CdZn₂SeTe₂ (space group Imm2, orthorhombic) by DFT (r2SCAN) (remark: without LO-TO splitting) -> highest optical phonon frequency at Γ 207 cm^-1
Cs₃SbS₃ (space group R3m, rhombohedral) by DFT (PBEsol) (remark: without LO-TO splitting) -> highest optical phonon frequency at Γ 330 cm^-1
HfSTe (space group P6₃mc, hexagonal) by rVV10 (remark: without LO-TO splitting) -> highest optical phonon frequency at Γ 272 cm^-1
Cs₂NaInBr₄ (space group P2/m, monoclinic) by DFT (PBEsol) (remark: without LO-TO splitting) -> highest optical phonon frequency at Γ 118 cm^-1
Cd4Hg2Se2TeS3 (space group C2), at 4 GPa by DFT (r2SCAN) (remark: without LO-TO splitting) -> highest optical phonon frequency at Γ 300 cm^-1
Ba2SnF6 (space group Immm) by DFT (PBEsol) (remark: without LO-TO splitting) -> highest optical phonon frequency at Γ 308 cm^-1
Mg3N2 (space group P63/mmc), -2.25% biaxial strain in the (0001) plane, other dimensions held by SG4 (remark: without LO-TO splitting) -> highest optical phonon frequency at Γ 701 cm^-1
CrFeCoSi (space group F4̄3m, cubic) by SevenNet-0 (machine-learned potential) (remark: without LO-TO splitting) -> highest optical phonon frequency at Γ 336 cm^-1
ZrRu2Sn (space group Fm-3m), +1% biaxial strain in the (001) plane by hybrid DFT (HSE06) (remark: without LO-TO splitting) -> highest optical phonon frequency at Γ 225 cm^-1
InGaSe₂ (space group P3m1, trigonal), [112̄0]–[0001] shear strain: +1.5% by r2SCAN+D3(BJ) (remark: without LO-TO splitting) -> highest optical phonon frequency at Γ 270 cm^-1
Bi2Ti4O11 (space group C2/m), +2% biaxial strain in the (001) plane, other dimensions held by DFT (PBEsol) (remark: without LO-TO splitting) -> highest optical phonon frequency at Γ 854 cm^-1
cubic tungsten(VI) oxide, [001]–[110] shear strain: +4.5% by hybrid DFT (HSE06) (remark: without LO-TO splitting) -> highest optical phonon frequency at Γ 604 cm^-1
Ca2Ni3As (space group R-3m) by SevenNet-l3i5 (machine-learned potential) (remark: without LO-TO splitting) -> highest optical phonon frequency at Γ 245 cm^-1
β-tungsten, (110) plane strained biaxially by +2.4%, remaining dimensions unchanged by hybrid DFT (HSE06) (remark: without LO-TO splitting) -> highest optical phonon frequency at Γ 226 cm^-1
Sr₄In₆O₁₂Te (space group I4̄3m, cubic) by hybrid DFT (HSE06) (remark: without LO-TO splitting) -> highest optical phonon frequency at Γ 684 cm^-1
Cu₂GaBTe₄ (space group I4̄, tetragonal), +0.5% axial strain in the [100] direction by DFT (r2SCAN) (remark: without LO-TO splitting) -> highest optical phonon frequency at Γ 481 cm^-1
TiPtCuZn (space group I-4m2) by DFT (PBEsol) (remark: without LO-TO splitting) -> highest optical phonon frequency at Γ 239 cm^-1
Lu₂GaAl₂N₅ (space group I4̄m2, tetragonal) by DFT (r2SCAN) (remark: without LO-TO splitting) -> highest optical phonon frequency at Γ 726 cm^-1
TaNbN (space group P4/nmm) by MACE-MPA-0 (machine-learned potential) (remark: without LO-TO splitting) -> highest optical phonon frequency at Γ 486 cm^-1
AgCu₂I₄ (space group P4̄2m, tetragonal), +1.2% equibiaxial strain in (001) by GFN1-xTB (tight binding) (remark: without LO-TO splitting) -> highest optical phonon frequency at Γ 189 cm^-1
Ca2HgNSb (space group P4/mmm) by PET-OMAD-S (machine-learned potential) (remark: without LO-TO splitting) -> highest optical phonon frequency at Γ 480 cm^-1
SnHg₃ZnS₅ (space group R3m, rhombohedral) by DFT (PBEsol) (remark: without LO-TO splitting) -> highest optical phonon frequency at Γ 309 cm^-1
CdHg5Te6 (space group P3m1), +0.8% uniaxial strain along [0001] by Stillinger-Weber (force field) (remark: without LO-TO splitting) -> highest optical phonon frequency at Γ 197 cm^-1
HfZrS3Se (space group Pm), +2% uniaxial strain along [001], other dimensions held by rVV10 (remark: without LO-TO splitting) -> highest optical phonon frequency at Γ 300 cm^-1